Calculations on Sn2BO3Br in P321 with DFT-PBEsol yield a volume of 18.9 A^3/atom.

Calculations on Al6As5N in P31m with DFT-r2SCAN yield a harmonic average of the effective mass of holes over crystal directions of 0.340 m0, a G_Hill of 50.51 GPa, a Hill-averaged Young's modulus of 127.4 GPa, an ω_max(Γ) of the simulation cell of 591.5 cm⁻¹, a mixing enthalpy with respect to P63mc AlN and P63mc AlAs of 111.7 meV per atom and a ν_VRH of 0.261.

With DFT-HSE06, we obtain for SnPbGe2CSi3 in Pm a computed E_gap of 0.00 eV.

With OFR2, we obtain for Be2SeTe in I-42d (+0.75% biaxial strain in the (100) plane) an E_strain of 0.788 meV per atom and an avg. in-plane stress (+ = tension) of 0.882 GPa.

Calculations on RhNiMgIn in Pmmm with optB86b-vdW yield a volume of 15.1 A^3/atom.

With HSE06+D3(BJ), we obtain for Pt3TeS5 in Cm (+3% uniaxial strain along [010]) a volume of 18.4 A^3/atom.

Calculations on Co3Al2Ge2 in Immm (+0.5% biaxial strain in the (100) plane) with DFT-r2SCAN yield a lowest optical phonon frequency at Γ (imaginary shown as negative) of 109.3 cm⁻¹.

Calculations on CaLaRuNi in Amm2 with optB88-vdW yield a DOS near EF (about ±0.2 eV) of 1.048 states/eV per atom and a mean carrier speed at the Fermi energy of 2.084 10⁵ m/s.

With DFT-PBEsol, we obtain for wurtzite beryllium sulfide (at 1.5 GPa) a volume of 14.0 A^3/atom.

Calculations on Au3TaSeTe3 in R3m with optB88-vdW yield a harmonic average of the effective mass of holes over crystal directions of 0.340 m0.

With PET-OMat-S (machine-learned potential), we obtain for In2GaAs3 in P3m1 a ΔEf of -0.24 eV atom⁻¹.

Calculations on PtCuSbS2 in Cmc2_1 with DFT-PBEsol yield a Debye temperature from elastic constants of 288.2 K.

With PET-MAD-S 1.6 (machine-learned potential), we obtain for CuInSn in R-3m an elastic tensor component C44 of 24.16 GPa, a ν_VRH of 0.353, a longitudinal sound velocity vl (polycrystalline) of 3.434 km s⁻¹, a transverse wave speed cT in a polycrystalline solid of 1.639 km s⁻¹ and a Debye temperature from elastic constants of 197.3 K.

Calculations on ordered PbHf0.5Ti0.5O3 in Cm with MACE-MPA-0 (machine-learned potential) yield a volume of 14.8 A^3/atom.

Calculations on Al3GaGeSb2Te in Cm with MACE-MPA-0 (machine-learned potential) yield a ΔEf of -0.16 eV atom⁻¹.

Calculations on SrInFeF6 in P3m1 with DFT-HSE06 yield a volume of 14.5 A^3/atom.

Calculations on Ga3Al3P2Sb4 in P3m1 with PET-MAD-S 1.6 (machine-learned potential) yield a G_Hill of 32.75 GPa, a Hill-averaged Young's modulus of 82.58 GPa, an elastic tensor component C11 of 102.2 GPa, an elastic tensor component C12 of 37.98 GPa, an elastic tensor component C13 of 27.53 GPa and an elastic tensor component C33 of 128.1 GPa.

Calculations on B5P3AsSb in R3m with DFT-r2SCAN yield a length of lattice vector a of 3.349 Å, a lattice constant c of 41.12 Å, a calculated density of 4.286 g/cc, an avg. NN distance rNN of 1.998 Å, a shortest P–neighbor distance in the first coordination shell of 1.920 Å and a longest P–X distance (X = first-shell neighbor) of 2.036 Å.

With DFT-PBEsol, we obtain for Ag2HSeI in P2_1/m a ΔEf of -0.15 eV atom⁻¹.

Calculations on AlGaSSe2 in Cc with MACE-MPA-0 (machine-learned potential) yield a transverse wave speed cT in a polycrystalline solid of 1.702 km s⁻¹ and a Debye temperature from elastic constants of 186.4 K.

Calculations on LuGa3SiGe3O14 in C2/m with DFT-PBEsol yield a harmonic average of the effective mass of holes over crystal directions of 1.912 m0, a G_Hill of 49.74 GPa, a Hill-averaged Young's modulus of 137.3 GPa, an ω_max(Γ) of the simulation cell of 943.0 cm⁻¹, a ν_VRH of 0.380 and a longitudinal sound velocity vl (polycrystalline) of 6.239 km s⁻¹.

With HSE12, we obtain for Hf2CSi in P6_3/mmc a DOS near EF (about ±0.2 eV) of 0.236 states/eV per atom, a G_Hill of 120.5 GPa, a Hill-averaged Young's modulus of 294.0 GPa, an elastic tensor component C11 of 317.7 GPa, an elastic tensor component C12 of 77.61 GPa and an elastic tensor component C13 of 114.2 GPa.

Calculations on Mg6HfO8 in Fm-3m with DFT-HSE06 yield a computed E_gap of 6.21 eV.

With TM, we obtain for NbCo2Zn in Fm-3m a magnetization M of 0.25 μB per atom.

Calculations on weberite-type La3TaO7 in Cmcm (+1% uniaxial strain along [100]) with DFT-r2SCAN yield a volume of 15.0 A^3/atom.

Calculations on ReCu4In in F-43m with DFT-PBEsol yield a bulk modulus B of 183 GPa.

Calculations on K2CdTiO4 in I-4 with r²SCAN+D3(BJ)-ATM (remark: without LO-TO splitting) yield a highest phonon wavenumber at q = 0 (without LO–TO splitting) of 761 cm⁻¹.

Calculations on ScAlPAs in Cc with DFT-PBEsol yield a lowest optical phonon frequency at Γ (imaginary shown as negative) of 84.50 cm⁻¹, an average electronic part of the relative permittivity of 9.772 and a long-wavelength index of refraction (isotropic average) of 3.126.

Calculations on WMoPt4 in P4/mmm (+2.4% uniaxial strain along [001]) with DFT-PBEsol yield a volume of 15.2 A^3/atom.

With DFT-PBEsol, we obtain for Ti2Ni3Al in P4/mmm (on the lattice of Ti2Ru3Al) a DOS near EF (about ±0.2 eV) of 1.136 states/eV per atom.

Calculations on WAs2 in C2/m (+3% uniaxial strain along [010]) with DFT-PBEsol yield a volume of 16.9 A^3/atom.

Calculations on Zr3N2 in R-3m (+2.4% uniaxial strain along [1-100]) with HSEsol yield a computed E_gap of 0.00 eV.